DFT results

crystal & case & theory & remark & O 1s core-level binding energy (CLBE, from the surface's pre-adsorption vacuum level, aligned to one measured peak) [eV] & binding energy offset of the oxygen 1s photoemission peak from the substrate's own peak [eV] \\
\hline
clean monoclinic ZrO2(-111) slab & surface O atom (bonded to 2 Zr, and to Ti of the adsorbate; level with the adsorbate-free surface's top heavy atom; one of 2 alike) beside reacted TiI4 (split into I3Ti (on O and Zr) and I (on Zr)), coverage 0.75 per nm² & HSE06 ΔSCF on r²SCAN+rVV10 geometries & its lab check passed, but had no case like this; other products may be lower & 535.52 & 0.34 \\
clean monoclinic HfO2(001) slab & O atom (bonded to O, and to O of the surface) of intact adsorbed O3, coverage 0.95 per nm² & HSE06 ΔSCF on r²SCAN+rVV10 geometries & its lab check passed, but had no case like this; the surface is metastable, as it has a lower form; at best metastable, as a reacted form is lower; a bond of the surface opens; less sure, as electrons probably drifted into a level that the hole pulls down & 540.83 & 4.78 \\
(101)-oriented α-cristobalite SiO2 with a single-silanol surface concentration of 4.9 × 10¹⁴ cm⁻² & O atom (in CHCoO2; bonded to C and Co; one of 2 alike) of the adsorbed product of the step O-Co(C5H5)* + HCOOH → O-Co(O2CH)* + CpH (earlier: CoCp2 binds at O-H and loses Cp as CpH), coverage 0.61 per nm² & HSE06 ΔSCF on r²SCAN+rVV10 geometries & its lab check passed, but had no case like this; the product may have lower forms & 538.14 & 0.19 \\
hydroxyl-terminated α-Al2O3(0001) at a bridging OH coverage of 15.3 nm⁻² & surface O atom (bonded to H and Al, and to Nb of the adsorbate; donating 2 H bonds to O; 0.2 Å above the adsorbate-free surface's top heavy atom) beside intact adsorbed Nb(OEt)5, coverage 0.73 per nm² & HSE06 ΔSCF on r²SCAN+rVV10 geometries & its lab check passed, but had no case like this & 535.96 & 1.81 \\
(001)-oriented anatase TiO2 after surface hydroxylation (4.7 × 10¹⁴ terminal OH groups/cm²) & surface O atom (bonded to 2 Ti; 1.5 Å below the adsorbate-free surface's top heavy atom) beside intact adsorbed TiCl4, coverage 0.78 per nm² & PBEsol ΔSCF on r²SCAN+rVV10 geometries & its lab check passed, but had no case like this; the real surface's full reconstruction is left out; a bond of the surface opens & 535.43 & -0.26 \\
hydroxylated wurtzite ZnO(0001), with 5.6 bridging OH per nm² & surface O atom (bonded to H and 2 Zn; accepting an H bond from O; 0.1 Å above the adsorbate-free surface's top heavy atom; one of 2 alike) beside intact adsorbed HfCp(NMe2)3, coverage 0.92 per nm² & r²SCAN ΔSCF on r²SCAN+rVV10 geometries & its lab check passed, but had no case like this; the slab has an unscreened polarization field; partly dissociated, with a bond stretched by over 18%; the slab's own field lowers the top's lines by roughly 0.2 eV against the substrate's; a bond of the surface opens; less sure, as electrons probably drifted into a level that the hole pulls down & 534.39 & 1.12 \\